Q: What does SevenNet-l3i5 (machine-learned potential) give for Ta2CrRu3 (R-3m, no. 166)?
A: The bulk modulus is 221 GPa.

Q: What does r²SCAN+rVV10 give for the Sc2WBiO8 (0 1 0) surface (Cmmm, no. 65) (3.4 Å thick layer)?
A: The density of states within about 0.2 eV of the Fermi level is 0.079 states/eV per atom.

Task: estimate the DFT (r2SCAN) result for YMoN3 (Pmc21, no. 26).
Answer: calculated band gap 1.28 eV

Q: What does DFT (r2SCAN) give for a neutral F vacancy (5-fold site) in FrTl2F7 (Cmmm) (30-atom cell)?
A: The mean outward shift of the defect site's first shell of neighbours is -0.107 Å and the largest shift of a host atom is 0.615 Å.